Relaxed structures from a DFT study of these cases:
- N on O's site with added F near the interface of amorphous Al2O3 on amorphous InGaZnO4
- N on O's site near the interface of amorphous Al2O3 on amorphous InGaZnO4

They can include metastable forms and reference structures, such as a clean host or a free molecule. Learned potentials proposed many of the starting structures, and made any amorphous part.

A periodic cell (Al52FGa20In20NO157Zn20, charge +1, net moment 1 μB), relaxed in HSE06:
271
Lattice="11 0 0 0 11 0 0 0 25.6374" pbc="T T T"
Ga 8.294 3.688 0.316
O 7.551 9.427 0.264
O 0.265 9.901 0.27
In 2.532 3.881 0.454
Zn 6.917 0.2 0.712
Zn 3.529 0.525 0.681
O 5.668 7.156 0.663
Ga 5.743 5.273 0.975
O 8.941 5.288 1.069
In 10.904 6.126 1.096
In 3.523 7.463 1.091
O 1.367 7.681 1.121
In 9.398 9.068 1.074
O 5.869 3.14 1.181
O 3.871 5.255 1.393
O 3.067 2.206 1.648
O 9.04 2.626 1.643
O 3.323 9.781 1.559
Zn 10.944 2.881 1.682
O 0.348 0.953 1.771
Zn 1.449 9.605 1.869
O 0.863 4.504 2.167
O 5.818 0.238 2.417
O 9.682 7.504 2.516
O 8.761 10.532 2.524
Ga 5.789 2.081 2.625
O 6.323 5.41 2.8
Zn 8.489 5.744 2.952
Ga 10.337 0.242 3.128
O 4.196 7.629 3.057
Zn 4.444 4.676 3.276
Ga 2.792 2.01 3.44
In 4.229 9.822 3.434
Zn 8.77 2.783 3.538
O 0.421 9.715 3.542
O 1.15 6.791 3.791
O 7.086 2.03 3.944
O 4.565 2.743 3.888
Ga 1.227 4.926 3.943
In 6.017 7.144 4.034
Ga 10.769 7.962 3.961
O 2.899 0.336 4.073
O 9.366 4.471 4.181
In 7.271 10.846 4.222
O 1.55 2.985 4.328
O 10.057 1.383 4.549
O 3.082 5.121 4.528
O 5.938 9.22 4.5
Zn 2.958 7.11 4.587
O 7.849 6.741 4.914
Zn 1.669 10.209 5.099
O 3.102 8.935 5.197
Ga 5.671 2.377 5.535
O 8.7 10.036 5.488
Zn 10.863 2.994 5.598
O 10.501 8.017 5.741
O 0.676 4.856 5.812
O 4.864 6.822 5.779
O 6.222 0.678 5.931
O 6.403 4.01 6
In 8.349 4.828 5.97
In 2.545 3.894 6.231
In 8.524 8.149 6.438
In 9.763 0.461 6.513
In 4.758 8.745 6.52
O 4.021 2.417 6.59
O 9.2 2.929 6.75
Zn 0.147 6.453 6.739
O 0.761 10.599 6.759
Zn 5.314 5.359 6.93
O 1.173 2.401 7.073
Zn 2.612 0.903 7.349
O 9.238 6.175 7.353
O 6.745 8.837 7.465
O 4.089 10.48 7.495
O 1.575 7.406 7.661
In 6.281 0.011 7.923
O 3.632 4.753 7.858
Ga 0.827 9.079 7.924
O 8.403 0.565 8.092
Ga 4.308 2.957 8.439
O 6.02 2.094 8.525
In 8.042 2.701 8.524
N 6.475 5.736 8.453
O 10.095 8.999 8.6
Zn 2.931 6.597 8.787
O 4.447 8.042 8.836
In 0.42 2.841 8.948
O 7.32 4.831 8.905
O 2.975 1.768 9.139
O 1.981 9.769 9.22
Zn 9.295 5.555 9.3
Ga 3.81 9.761 9.276
In 6.524 7.71 9.374
O 10.878 0.965 9.607
O 9.612 3.646 9.584
F 7.527 9.595 9.941
O 5.22 10.749 9.909
O 1.708 3.975 10.038
In 9.15 10.928 10.023
Ga 9.957 8.012 10.177
Zn 1.507 0.221 10.285
O 4.623 3.432 10.279
O 10.92 6.474 10.261
O 8.332 7.079 10.272
O 7.942 1.637 10.571
Zn 5.929 1.653 10.552
O 3.079 6.389 10.747
Ga 2.873 2.774 10.896
Ga 4.385 5.037 11.129
O 9.988 9.46 11.337
O 5.627 6.309 11.423
In 1.156 5.364 11.53
O 2.063 1.348 11.686
O 3.268 9.385 11.655
In 9.158 2.857 11.757
Ga 4.215 7.654 11.879
Zn 7.646 6.355 12
Zn 5.009 10.446 11.992
O 5.752 8.691 12.214
O 5.176 1.312 12.296
O 10.899 3.769 12.251
O 3.181 4.156 12.288
O 8.073 4.548 12.404
O 10.096 1.161 12.842
Ga 0.917 1.276 13.106
Ga 9.82 8.947 13.101
O 8.272 7.847 13.226
Ga 2.32 9.148 13.283
O 0.584 8.256 13.356
O 3.307 7.424 13.455
O 0.889 5.554 13.644
Ga 5.986 1.95 13.766
Ga 6.671 8.627 13.819
O 7.812 2.237 13.865
O 1.526 10.755 13.93
O 5.822 3.804 13.951
Al 0.071 4.037 14.019
Zn 3.937 4.236 14.019
Al 7.718 4.092 14.067
O 6.498 10.388 14.207
O 1.112 2.627 14.295
Al 0.731 6.986 14.582
O 9.556 9.942 14.601
In 9.268 1.029 14.826
O 9.473 3.978 14.839
O 7.432 5.598 15.051
O 3.146 9.274 15.082
Al 3.675 7.558 15.291
O 5.761 7.673 15.277
O 4.116 5.749 15.38
O 5.383 1.499 15.499
O 10.24 7.221 15.485
Al 1.979 10.452 15.674
O 3.153 3.477 15.766
O 1.992 6.848 15.76
Al 6.271 10.99 15.807
Al 5.82 5.788 15.856
Al 8.695 6.483 15.979
Al 9.885 8.949 16.024
Al 1.365 2.543 16.082
O 0.722 4.304 16.145
Al 2.419 5.134 16.151
O 2.251 1.045 16.308
O 7.918 0.335 16.354
O 10.535 1.942 16.374
O 8.264 8.217 16.393
O 0.496 9.66 16.399
Al 4.649 2.799 16.494
Al 9.825 3.625 16.659
O 5.757 4.163 16.781
O 5.577 9.778 16.862
Al 6.575 8.247 16.962
O 8.957 5.204 17.201
O 8.092 2.878 17.251
O 3.964 7.695 17.313
O 6.651 6.416 17.41
Al 7.299 4.41 17.615
O 2.747 10.2 17.688
Al 7.939 1.241 17.854
O 2.543 5.245 17.9
Al 4.205 9.331 17.859
O 4.273 2.004 17.988
O 1.543 2.608 18.066
Al 0.996 9.603 18.112
Al 2.632 1.077 18.162
Al 2.76 6.917 18.369
O 10.335 3.543 18.503
O 1.398 7.977 18.613
O 10.223 9.126 18.624
O 6.498 0.607 18.676
Al 10.92 1.84 18.726
Al 1.157 4.341 18.652
O 6.785 8.528 18.745
O 9.365 0.882 18.817
O 0.897 0.238 18.852
O 0.131 5.78 18.92
Al 9.47 5.079 19.234
Al 7.229 6.816 19.178
O 7.484 4.766 19.342
Al 10.708 7.469 19.322
O 8.961 6.855 19.385
Al 5.115 1.542 19.508
O 4.566 9.367 19.648
Al 9.499 10.342 19.683
Al 6.395 9.998 19.804
O 3.345 0.898 19.909
O 3.491 6.755 19.972
O 1.893 4.262 20.36
O 5.978 6.412 20.384
O 0.482 1.935 20.485
O 5.993 2.824 20.487
O 8.003 10.224 20.525
Al 0.997 0.21 20.747
Al 6.177 4.641 20.793
Al 4.866 7.786 20.755
O 5.573 0.372 20.903
O 2.083 9.767 20.88
O 9.791 4.707 20.957
O 0.119 7.487 21.048
Al 3.77 10.485 20.963
Al 2.97 5.49 21.075
O 10.457 10.398 21.114
Al 1.332 3.023 21.501
O 6.215 8.81 21.471
O 4.394 4.587 21.664
Al 6.603 1.67 21.833
Al 0.071 5.785 21.83
Al 1.679 8.178 21.796
O 3.632 8.24 22.03
Al 7.61 9.636 22.141
O 1.841 6.284 22.173
O 8.271 2.336 22.256
O 7.209 4.847 22.307
Al 8.891 4.183 22.396
O 2.709 2.467 22.53
O 1.012 0.481 22.556
O 0.443 3.974 22.654
O 3.874 10.937 22.78
Al 4.165 3.375 22.933
Al 10.626 10.248 22.892
O 7.005 0.107 23.032
O 9.066 9.076 22.997
O 9.795 5.93 23.108
O 5.613 2.381 23.154
Al 2.477 0.859 23.327
O 0.784 8.871 23.3
Al 6.596 5.745 23.701
O 5.044 6.431 23.657
Al 4.148 7.892 23.654
Al 5.361 10.814 23.745
Al 9.278 7.459 23.758
Al 8.694 1.692 23.867
O 10.004 0.524 24.203
O 9.313 3.517 24.214
O 7.586 7.146 24.207
Al 0.089 3.915 24.338
O 5.36 9.111 24.26
O 4.072 3.469 24.706
O 2.829 8 24.786
O 2.128 0.547 24.984
Al 5.714 2.59 25.037
Al 1.041 8.393 25.026
O 6.692 4.575 25.086
O 7.509 1.923 25.184
O 1.01 5.123 25.205
O 10.258 7.666 25.226
Al 6.541 8.188 25.202
O 5.2 0.771 25.252
O 0.575 2.578 25.385
Al 0.424 0.736 25.535

A periodic cell (Al52FGa20In20NO157Zn20, charge +1, net moment 1 μB), relaxed in HSE06:
271
Lattice="11 0 0 0 11 0 0 0 25.6374" pbc="T T T"
Ga 8.25 3.656 0.27
O 7.546 9.447 0.26
O 0.221 9.889 0.251
In 2.529 3.903 0.459
Zn 3.514 0.5 0.607
O 5.602 7.175 0.561
Zn 6.829 0.205 0.663
Ga 5.702 5.293 0.931
O 8.976 5.265 0.902
In 10.923 6.11 1.063
In 3.5 7.49 1.085
O 1.351 7.69 1.109
In 9.378 9.057 1.097
O 5.903 3.141 1.176
O 3.863 5.271 1.418
O 2.965 2.16 1.515
O 3.31 9.77 1.504
O 8.956 2.636 1.643
O 0.286 0.913 1.72
Zn 10.879 2.844 1.661
Zn 1.442 9.651 1.848
O 0.803 4.469 2.167
O 5.73 0.268 2.296
O 9.675 7.449 2.472
Ga 5.772 2.063 2.638
O 6.393 5.543 2.683
Zn 8.441 5.685 2.732
O 8.757 10.399 2.707
O 4.228 7.704 3.036
Ga 10.337 0.234 3.137
Ga 2.81 1.968 3.317
Zn 4.524 4.656 3.344
In 4.302 9.89 3.363
O 0.425 9.686 3.534
Zn 8.747 2.794 3.558
O 4.481 2.732 3.752
O 1.161 6.729 3.795
Ga 10.783 7.91 3.906
O 2.869 0.296 3.984
O 7.025 1.986 4.039
Ga 1.204 4.847 3.953
In 6.035 7.213 3.991
O 9.163 4.566 4.128
O 1.592 2.905 4.267
O 9.976 1.479 4.385
O 3.059 5.122 4.511
O 6.011 9.323 4.502
In 7.523 10.842 4.515
Zn 2.977 7.126 4.568
O 7.783 6.923 5.019
F 5.851 4.509 5.146
Zn 1.668 10.18 5.067
O 3.144 8.963 5.195
Zn 0.038 2.568 5.616
Ga 6.07 2.369 5.711
O 4.854 6.889 5.72
O 10.527 7.912 5.681
O 0.626 4.615 5.795
In 8.183 5.045 5.858
O 8.91 10.143 5.906
In 2.71 3.756 6.08
O 6.43 0.602 6.17
In 4.83 8.818 6.441
In 8.626 8.175 6.537
O 4.392 2.503 6.569
O 7.407 3.316 6.628
Zn 0.125 6.28 6.579
Zn 5.222 5.45 6.902
O 1.012 10.434 6.883
O 1.575 2.257 7.018
O 9.91 2.166 7.257
O 9.222 6.166 7.327
In 9.971 0.065 7.439
Zn 2.715 0.723 7.389
O 6.784 8.803 7.512
O 1.506 7.159 7.624
O 4.175 10.44 7.661
O 3.639 4.66 7.816
Ga 0.993 8.859 7.924
In 6.37 10.895 8.14
Ga 4.394 2.871 8.427
N 6.476 5.668 8.382
In 8.093 2.611 8.451
O 4.287 7.785 8.522
O 10.183 8.947 8.461
In 0.384 2.799 8.701
Zn 2.875 6.34 8.675
O 8.344 0.334 8.799
O 6.025 1.927 8.793
O 7.239 4.818 9.034
O 3.119 1.66 9.215
Zn 9.19 5.682 9.22
In 6.296 7.65 9.268
Ga 3.838 9.43 9.278
O 2.018 9.553 9.344
O 10.976 0.861 9.502
O 9.621 3.772 9.463
O 1.586 3.924 9.949
O 5.565 9.807 9.918
Zn 1.704 0.239 10.137
Ga 9.836 8.159 10.117
O 8.142 7.364 10.192
O 4.592 3.53 10.253
O 10.659 6.542 10.371
Zn 6.012 2.142 10.747
O 2.888 6.375 10.671
In 9.342 0.434 10.757
O 7.961 2.029 10.8
Ga 2.8 2.805 10.821
Ga 4.221 5.128 11.062
O 5.492 6.418 11.245
O 9.788 9.494 11.388
In 9.12 3.515 11.526
In 1.092 5.422 11.456
O 2.059 1.351 11.636
O 3.435 9.382 11.68
Zn 5.272 10.353 11.9
Zn 7.536 6.685 11.975
Ga 4.326 7.711 12.007
O 3.122 4.162 12.248
O 5.344 1.205 12.255
O 10.914 3.81 12.273
O 5.915 8.597 12.433
O 7.951 4.873 12.459
O 10.101 1.025 12.695
Ga 0.909 1.268 13.036
Ga 9.864 8.971 13.175
O 0.623 8.316 13.338
Ga 2.374 9.189 13.267
O 8.35 7.865 13.374
O 3.302 7.426 13.467
O 0.866 5.626 13.596
Ga 6.046 1.894 13.784
O 7.846 2.317 13.927
O 5.801 3.754 13.855
O 1.575 10.785 13.892
Zn 3.94 4.228 13.968
Ga 6.786 8.671 14.04
Al 0.085 4.111 14.066
Al 7.664 4.164 14.066
O 1.024 2.602 14.248
O 6.585 10.458 14.28
Al 0.742 7.039 14.568
O 9.582 9.979 14.671
In 9.252 1.043 14.799
O 9.445 4.14 14.822
O 7.355 5.622 15.089
O 3.179 9.306 15.065
Al 3.67 7.584 15.311
O 4.105 5.762 15.352
O 5.738 7.701 15.352
O 5.383 1.515 15.509
O 10.268 7.278 15.506
Al 1.999 10.481 15.643
O 3.138 3.489 15.709
O 1.993 6.878 15.749
Al 6.288 0.034 15.889
Al 5.773 5.834 15.918
Al 8.72 6.487 15.894
Al 1.33 2.56 16.035
O 0.724 4.335 16.019
Al 2.419 5.154 16.109
Al 9.889 8.985 16.134
O 2.228 1.077 16.28
O 10.487 2.003 16.313
O 7.942 0.371 16.391
O 8.228 8.213 16.351
O 0.541 9.681 16.365
Al 4.624 2.825 16.473
Al 9.761 3.668 16.636
O 5.722 4.187 16.779
O 5.58 9.789 16.887
Al 6.572 8.248 17.009
O 8.062 2.938 17.243
O 8.931 5.261 17.188
O 3.933 7.714 17.308
O 6.591 6.425 17.471
Al 7.267 4.476 17.613
O 2.755 10.24 17.665
Al 7.928 1.306 17.865
O 2.515 5.26 17.863
Al 4.192 9.347 17.858
O 4.239 2.04 17.965
O 1.512 2.644 18.019
Al 2.613 1.113 18.134
Al 1.017 9.64 18.074
Al 2.727 6.93 18.359
O 10.321 3.58 18.46
O 10.173 9.152 18.484
O 6.472 0.651 18.641
Al 1.144 4.365 18.65
O 1.376 8.013 18.591
Al 10.905 1.879 18.715
O 0.877 0.268 18.809
O 9.356 0.928 18.808
O 6.798 8.55 18.763
O 0.119 5.809 18.877
Al 9.457 5.112 19.216
Al 7.221 6.832 19.21
O 7.482 4.801 19.345
Al 10.696 7.494 19.288
O 8.956 6.891 19.385
Al 5.088 1.573 19.483
O 4.552 9.381 19.632
Al 9.477 10.357 19.622
Al 6.374 10.022 19.8
O 3.319 0.922 19.879
O 3.468 6.77 19.955
O 1.876 4.281 20.341
O 5.973 2.85 20.446
O 5.955 6.431 20.393
O 0.472 1.961 20.452
O 7.994 10.258 20.491
Al 0.98 0.226 20.705
Al 6.15 4.658 20.79
Al 4.846 7.803 20.76
O 2.064 9.783 20.827
O 5.553 0.399 20.868
O 9.793 4.72 20.927
Al 3.743 10.504 20.933
O 0.115 7.508 21.008
O 10.454 10.375 21.041
Al 2.954 5.508 21.067
O 6.202 8.845 21.442
Al 1.312 3.042 21.489
O 4.368 4.587 21.635
Al 6.586 1.698 21.796
Al 0.056 5.807 21.817
Al 1.665 8.2 21.774
O 3.606 8.278 22.01
Al 7.605 9.657 22.11
O 8.254 2.345 22.193
O 1.823 6.307 22.155
O 7.197 4.861 22.283
Al 8.879 4.197 22.368
O 0.981 0.497 22.498
O 2.683 2.479 22.516
O 0.432 3.999 22.638
O 3.845 10.957 22.732
Al 10.604 10.25 22.842
Al 4.141 3.389 22.92
O 6.995 0.129 22.989
O 9.054 9.079 22.952
O 5.592 2.401 23.113
O 9.768 5.951 23.07
Al 2.44 0.862 23.292
O 0.769 8.89 23.268
O 5.028 6.459 23.545
Al 4.127 7.913 23.637
Al 6.574 5.768 23.671
Al 9.258 7.47 23.744
Al 5.341 10.843 23.683
Al 8.671 1.692 23.806
O 9.971 0.511 24.138
O 9.287 3.513 24.146
O 7.562 7.17 24.182
O 5.348 9.143 24.217
Al 0.062 3.899 24.322
O 4.063 3.502 24.687
O 2.8 8.002 24.757
O 2.076 0.509 24.93
Al 5.697 2.618 25.015
O 6.644 4.585 25.042
Al 1.016 8.404 25.006
O 7.487 1.93 25.124
O 5.166 0.799 25.177
O 1.017 5.095 25.181
O 10.248 7.666 25.199
Al 6.526 8.226 25.17
O 0.494 2.55 25.355
Al 0.381 0.721 25.498

A periodic cell (Al52FGa20In20NO157Zn20), relaxed in HSE06:
271
Lattice="11 0 0 0 11 0 0 0 25.6374" pbc="T T T"
O 0.259 9.904 0.247
Ga 8.293 3.707 0.308
O 7.537 9.432 0.259
In 2.523 3.89 0.451
Zn 6.915 0.208 0.732
Zn 3.513 0.544 0.674
O 5.661 7.162 0.665
Ga 5.731 5.277 0.978
O 8.928 5.307 1.077
In 10.898 6.135 1.081
In 3.517 7.478 1.094
O 1.363 7.695 1.107
In 9.391 9.088 1.055
O 5.84 3.149 1.175
O 3.855 5.269 1.391
O 9.039 2.647 1.635
O 3.319 9.803 1.566
O 0.331 0.952 1.75
O 3.044 2.212 1.656
Zn 10.947 2.883 1.672
Zn 1.441 9.632 1.849
O 0.855 4.517 2.153
O 5.817 0.272 2.438
O 9.687 7.528 2.488
O 8.745 10.562 2.498
Ga 5.781 2.118 2.639
O 6.302 5.415 2.803
Zn 8.489 5.777 2.964
Ga 10.319 0.262 3.125
O 4.198 7.652 3.06
Zn 4.436 4.704 3.29
In 4.22 9.848 3.446
Ga 2.785 2.033 3.458
Zn 8.776 2.818 3.53
O 0.418 9.74 3.526
O 1.165 6.815 3.74
O 7.08 2.1 3.948
O 4.553 2.775 3.896
Ga 1.232 4.954 3.931
Ga 10.784 7.977 3.922
In 6.002 7.153 4.047
O 2.882 0.356 4.098
O 9.365 4.499 4.201
In 7.259 10.905 4.231
O 1.546 3.032 4.321
O 10.065 1.438 4.519
O 3.08 5.162 4.537
O 5.938 9.253 4.506
Zn 2.953 7.128 4.587
O 7.872 6.774 4.84
Zn 1.643 10.193 5.108
O 3.098 8.94 5.194
O 8.743 10.12 5.448
Ga 5.657 2.455 5.579
Zn 10.81 3.098 5.599
O 10.51 8.042 5.697
O 0.672 4.933 5.801
O 4.931 6.823 5.829
O 6.252 0.758 5.94
In 8.322 4.861 5.987
O 6.361 4.106 6.066
In 2.524 3.925 6.241
In 8.54 8.207 6.335
In 9.768 0.571 6.51
In 4.771 8.768 6.516
O 3.999 2.445 6.583
O 9.127 2.96 6.727
Zn 0.114 6.506 6.761
O 0.773 10.63 6.78
O 1.093 2.456 7.025
Zn 5.334 5.429 7.123
Zn 2.588 0.915 7.244
O 9.178 6.254 7.346
O 6.824 8.877 7.399
O 4.122 10.533 7.448
O 1.534 7.468 7.683
In 6.307 0.07 7.923
O 3.585 4.745 7.88
Ga 0.844 9.159 8.022
O 8.429 0.613 8.097
Ga 4.213 2.917 8.498
O 5.974 2.127 8.559
In 8.031 2.756 8.585
O 4.517 8.111 8.664
O 10.133 9.05 8.712
Zn 2.889 6.648 8.752
N 6.175 5.647 8.923
O 2.84 1.75 9.012
In 0.513 2.852 8.988
O 7.334 4.792 9.054
In 6.623 7.798 9.25
Ga 3.861 9.78 9.22
Zn 9.223 5.552 9.321
O 2.041 9.798 9.286
O 10.96 0.974 9.636
O 9.673 3.657 9.579
F 7.573 9.643 9.882
O 5.258 10.74 9.895
In 9.24 10.933 10.024
O 1.714 4.079 10.063
Zn 1.738 0.428 10.207
O 10.928 6.48 10.335
O 8.316 7.098 10.305
Ga 9.962 8.013 10.268
O 4.547 3.438 10.359
Ga 5.002 5.249 10.415
O 3.523 6.428 10.537
Zn 5.922 1.622 10.563
O 7.955 1.625 10.556
Ga 2.866 3.11 11.198
O 9.953 9.456 11.415
O 2.152 1.502 11.702
In 1.02 5.301 11.658
O 3.36 9.334 11.713
In 9.163 2.791 11.788
Ga 4.273 7.546 11.892
O 5.593 5.94 12.03
Zn 7.661 6.33 12.069
O 5.859 8.536 12.066
Zn 5.083 10.368 12.05
O 5.191 1.274 12.291
O 10.952 3.582 12.327
O 8.197 4.536 12.448
O 2.83 4.377 12.507
O 10.091 1.062 12.834
Ga 0.921 1.291 13.043
Ga 9.84 8.987 13.19
O 8.326 7.822 13.284
Ga 2.334 9.098 13.263
Zn 4.38 4.942 13.425
O 3.325 7.343 13.444
O 0.589 8.259 13.442
Ga 5.931 2.012 13.746
O 0.481 5.599 13.684
O 7.783 2.181 13.798
Ga 6.677 8.527 13.773
O 1.567 10.748 13.842
O 5.881 3.843 14.025
Al 0.049 3.957 14.12
Al 7.758 4.048 14.083
O 6.369 10.277 14.118
O 1.007 2.494 14.387
Al 0.65 6.981 14.673
O 9.557 9.948 14.711
In 9.293 1.059 14.836
O 9.436 3.759 14.903
O 7.503 5.571 15.073
O 3.127 9.222 15.07
O 5.764 7.618 15.246
O 4.157 5.7 15.346
Al 3.679 7.508 15.284
O 5.349 1.466 15.445
Al 1.96 10.444 15.572
O 2.015 6.756 15.711
O 10.246 7.245 15.684
Al 6.225 10.945 15.712
Al 5.854 5.699 15.829
O 3.094 3.398 15.867
Al 1.435 2.511 16.12
O 0.689 4.257 16.12
Al 2.482 5.048 16.095
Al 8.671 6.502 16.075
Al 9.876 8.975 16.18
O 7.851 0.341 16.29
O 2.261 0.969 16.325
Al 4.62 2.772 16.449
O 8.217 8.236 16.42
O 0.551 9.649 16.375
O 10.551 1.865 16.539
Al 9.832 3.565 16.707
O 5.762 4.114 16.793
O 5.564 9.755 16.825
Al 6.53 8.213 16.935
O 8.955 5.154 17.23
O 8.089 2.831 17.305
O 3.968 7.67 17.302
O 6.666 6.38 17.389
Al 7.292 4.355 17.633
Al 7.907 1.177 17.828
O 2.789 10.179 17.774
O 2.53 5.222 17.867
Al 4.23 9.302 17.867
O 4.308 1.949 17.965
O 1.568 2.57 18.08
Al 1.058 9.592 18.072
Al 2.664 1.044 18.157
Al 2.75 6.883 18.339
O 10.352 3.522 18.526
O 10.19 9.096 18.489
Al 10.902 1.781 18.622
Al 1.162 4.304 18.634
O 1.39 7.955 18.587
O 6.493 0.544 18.691
O 6.726 8.487 18.734
O 0.874 0.191 18.842
O 9.333 0.821 18.794
O 0.137 5.755 18.919
Al 9.472 5.06 19.209
Al 7.212 6.785 19.161
O 8.953 6.845 19.343
Al 10.707 7.447 19.268
O 7.465 4.755 19.352
Al 5.122 1.516 19.497
Al 9.499 10.288 19.637
O 4.568 9.348 19.667
Al 6.391 9.968 19.801
O 3.35 0.9 19.921
O 3.477 6.736 19.953
O 1.888 4.236 20.349
O 0.459 1.903 20.448
O 5.965 6.394 20.384
O 5.985 2.807 20.484
O 8.012 10.146 20.505
Al 0.978 0.192 20.715
Al 4.855 7.769 20.748
Al 6.168 4.627 20.791
O 5.581 0.354 20.913
O 9.762 4.716 20.943
O 2.084 9.758 20.877
O 0.104 7.492 21.005
Al 3.765 10.479 20.956
Al 2.954 5.471 21.057
O 10.457 10.338 21.075
Al 1.3 2.993 21.469
O 6.203 8.784 21.492
O 4.379 4.576 21.665
Al 6.593 1.661 21.829
Al 0.047 5.787 21.79
Al 1.668 8.165 21.77
O 3.615 8.206 22.024
O 1.812 6.268 22.144
Al 7.601 9.618 22.134
O 8.259 2.331 22.256
O 7.199 4.837 22.31
Al 8.886 4.174 22.387
O 0.988 0.461 22.536
O 2.682 2.454 22.522
O 0.406 3.944 22.627
O 3.863 10.924 22.778
Al 4.142 3.356 22.924
Al 10.615 10.228 22.863
O 7.009 0.098 23.031
O 9.061 9.07 22.995
O 9.794 5.931 23.094
O 5.596 2.364 23.152
Al 2.455 0.842 23.306
O 0.774 8.852 23.282
Al 4.144 7.89 23.647
Al 6.59 5.742 23.699
O 5.039 6.429 23.669
Al 5.356 10.815 23.74
Al 9.275 7.454 23.752
Al 8.676 1.685 23.865
O 9.991 0.521 24.19
O 9.301 3.521 24.214
O 7.582 7.143 24.206
Al 0.082 3.912 24.317
O 5.352 9.111 24.257
O 4.057 3.463 24.698
O 2.827 8.008 24.781
O 2.116 0.547 24.969
Al 5.701 2.585 25.036
Al 1.037 8.393 25.011
O 6.687 4.58 25.089
O 7.496 1.926 25.187
O 1 5.123 25.186
O 10.252 7.667 25.217
Al 6.533 8.187 25.197
O 5.193 0.767 25.254
O 0.567 2.58 25.371
Al 0.409 0.739 25.515
